## Br1 Cl2 Li1 Mg1 [P2_1/m, monoclinic], neutral Mg vacancy (V_Mg), 30-atom cell
DD-r²SCANH results
theoretical energy of the lowest unoccupied state relative to the highest occupied state: 3.779 eV

## Al1 Cu1 Ru1 [F-43m, cubic], Rh dopant on a Ru site (Rh_Ru), 1 in 8
HSE06 results
theoretical energy of the lowest unoccupied state relative to the highest occupied state: 0.000 eV